At the r²SCAN+rVV10 level, polar o-Hf$_{0.5}$Zr$_{0.5}$O$_{2}$ with 6.25% of the cations replaced by Cr and 1.56% of the O sites left vacant as compensation (stress-free, one quasi-random Hf15Zr15Cr2O63 cell, uniform polarization reversal with the polar and spacer layers swapping roles) shows a mean anion shift relative to the cation sublattice of 0.509 Å and an anion effective charge Z$_{eff}$ averaged over its displacement of -1.94 e. At the HSE level, a Si atom (bonded to 2 Si at 2.33 to 2.34 Å and 2 Ge at 2.38 Å; 8.7 Å into the Si0.75Ge0.25 from the interface) in a stack of nitrided SiO2 on Si0.75Ge0.25(110) strained to Si (remark: one small model of the interface) shows a q$_{IAO}$(Si) in the ground state of 0.04 e. At the harmonic transition-state theory on rev-vdW-DF2 level, the reaction CH4* → CH3* + H* on Co/Si-terminated CoSi(100) (remark: this method missed its lab check on barriers) shows a base-10 logarithm of the forward reaction rate constant in s⁻¹ at 200 °C of 5.1, a base-10 logarithm of the forward reaction rate constant in s⁻¹ at 300 °C of 6.1, a base-10 logarithm of the forward reaction rate constant in s⁻¹ at 400 °C of 6.9, a common logarithm of the rate constant of the back reaction in s⁻¹ per site, at 300 °C and unit coverages of 8.9 and a log10 of the reactive sticking probability at 300 °C of -5.6. At the ωB97M-V//ωB97X-D3(BJ) level, gas-phase elimination of atomic iodine from CFBrI⁺ yielding CFBr⁺ (remark: not checked against measurements) shows a dissociation energy (T = 0 K) of 3.24 eV.